Computed values

Task: estimate the r2SCAN molecular dynamics result for the recoil ejection of H2O from the surface of α-quartz SiO2(0001) with a geminal-silanol density of 9.7 nm⁻², plus 0.7 HF/nm² (centre-of-mass kick of 0.7894 eV on H2O away from the surface along its normal, not covalently bonded, O lying 0.68 Å below the highest atom, 1.44 nm² cell, 0 K, single run) (remark: may be off, as the trajectory didn't conserve energy well).
Answer: kinetic energy of the H2O along the normal (at 17.8 fs) 0.69 eV, kinetic energy of the H2O along the normal (at 37.3 fs) 0.52 eV, kinetic energy of the H2O along the normal (at 61.3 fs) 0.36 eV and kinetic energy of the H2O along the normal (at 88.3 fs) 0.25 eV

Q: What does r2SCAN on HSE06 geometries give for gold at the silicon position in 4H-SiC (P6_3mc, No. 186) (at the h site of the Si sublattice in 4H, +1 charge state, total spin 1, near-Cs symmetry) (remark: the ground state is unsure)?
A: The net spin on all the Au atoms is 0.38 electrons, the net spin on all the C atoms is 1.46 electrons and the net spin on all the Si atoms is 0.16 electrons.

Q: What does G0W0@ωB97X-D3(BJ)//ωB97X-D3(BJ) give for gaseous BMe2(OPh) (name: dimethyl(phenoxy)borane)?
A: The binding energy of occupied level 7 (counted from the highest, with levels of like energy grouped) is 13.2 eV, the binding energy of occupied level 8 (counted from the highest, with levels of like energy grouped) is 13.6 eV, the binding energy of occupied level 9 (counted from the highest, with levels of like energy grouped) is 14.3 eV, the binding energy of occupied level 10 (counted from the highest, with levels of like energy grouped) is 14.7 eV, the binding energy of occupied level 11 (counted from the highest, with levels of like energy grouped) is 14.8 eV and the binding energy of occupied level 12 (counted from the highest, with levels of like energy grouped) is 15.0 eV.

Q: What does r²SCAN give for polar orthorhombic HfO2 (space group Pca2_1) with compensating V_O on 3.12% of O sites and Y on 12.5% of cation sites, the dopants filling adjacent cation planes normal to the b axis in turn (uniform P → −P switching, polar ↔ spacer layer conversion, unstressed Hf28Y4O62 cell) (remark: not checked against measurements)?
A: The switching barrier is 57.7 meV per formula unit, the energy of the reversed state relative to the start, with the dopants left in place is 32.6 meV per formula unit and the spontaneous polarization (half the charge switched along c) is 40.6 μC/cm².

Task: estimate the r2SCAN+rVV10 result for the etch step *Al + *NH + HF(g) + NH3(g) → *Al-F + *NH-H + NH3(g) (HF splitting its H-F bond over Al and NH, with NH3 as the proton's relay) on AlN(10-10), with one F on each top Al and one H on each top N (0.93 nm² cell).
Answer: highest occupied level of the slab (before the step, relative to vacuum) -8.55 eV and lowest unoccupied level of the slab (before the step, relative to vacuum) -3.28 eV

Q: What does HSE06 ΔSCF on r2SCAN+rVV10 geometries give for a C atom (bonded to H and 2 C, and to Ge of the surface) of intact adsorbed RuCp2 on bare Si0.5Ge0.5(100), with buckled dimers (p(2×2)) (coverage 0.82 per nm²) (remark: not checked against measurements; one random arrangement of the alloy; partly dissociated, with a bond stretched by over 18%)?
A: The core-level C 1s binding-energy shift (relative to C bonded to H, 2 C and Ru in gaseous RuCp2) is -0.89 eV.

Task: estimate the HSE06-D3(BJ)//r2SCAN+rVV10 result for the reaction O-Zr(C5H5)(NMe2)2* + H2O → O-Zr(C5H5)(NMe2)(OH)* + HNMe2 (co-reactant's ligand exchange; following O-H* + ZrCp(NMe2)3 → O-Zr(C5H5)(NMe2)2* + HNMe2; the grafted Zr is bonded to two O of the surface) on hydroxylated m-HfO2(-111) (2.3 terminal OH nm⁻², 2.3 bridging OH nm⁻²) (1.31 nm² simulation cell) (remark: not checked against measurements; includes a rearrangement after desorption).
Answer: desorption energy of the gaseous product -1.05 eV

Task: estimate the PBE0-D3(BJ)/SMD//B3LYP-D4 result for the aqueous-phase scission of the Si-O linkage by H3PO4 in the Si(CH3)(OH)2-OSiH3 cluster representing a low-κ SiCOH dielectric (no added explicit waters, c(etchant) = 1 mol dm⁻³, adduct-free direct pathway) (remark: this method missed its lab check).
Answer: Gibbs energy barrier at 25 °C (largest rise from the reactants or any minimum reached first) 97.5 kJ/mol and log10 of the Eyring rate per bond in s⁻¹ (25 °C, 1 mol/L of etchant) -4.3

Q: What does RPBE on rescaled r2SCAN geometries give for the O_i–P_Ru defect pair in hexagonal Ru (P6_3/mmc, No. 194) (96-atom host supercell, defects separated by 1.67 Å, no host atom adjacent to both, 4 ruthenium atoms next to the oxygen) (remark: not checked against measurements)?
A: The binding energy (positive if they attract) is 1.233 eV.

Task: estimate the HSE06 on r2SCAN geometries result for Li interstitial at a perfect basal screw dislocation in hexagonal GaN (P6_3mc, No. 186) (Burgers vector 1/3⟨11-20⟩, line along ⟨11-20⟩, core structure: shuffle set, in the middle of a six-membered ring, one defect per 12.7 Å of line) (remark: the same calculation in r2SCAN missed its lab check in Si).
Answer: binding energy to the dislocation (positive if they attract, Fermi level 0.16 eV above the valence band) 0.18 eV and binding energy to the dislocation (positive if they attract, Fermi level 2.98 eV above the valence band) 1.47 eV

Q: What does r2SCAN+rVV10 give for the band of the rock of CH3 bonded to N (mixed with the bend of OH bonded to two Al; the 2nd highest in wavenumber of 3 such; 2 modes per cell) at the reacting site before the step O-H* + O-SiMe2(NMe2)* → (O)2SiMe2* + HNMe2 (earlier: SiMe2(NMe2)2 binds at O-H and loses NMe2 as HNMe2) on hydroxylated α-Al2O3(0001) (15.3 bridging OH/nm²) (slab model with a cell area of 1.4 nm²) (remark: not checked against measurements)?
A: The infrared intensity (per cell, field normal to the surface) is 2.6 km/mol.

Task: estimate the LAK on r2SCAN geometries result for an O atom (bonded to 2 Ga and 1 Zn at 1.88 to 1.94 Å) in amorphous Ga-Zn oxide (Ga:Zn = 2:1) (defect-free, quenched sample 6) (remark: such values missed their lab check; a learned potential made the glass).
Answer: quadrupole coupling C_Q of ¹⁷O 5.91 MHz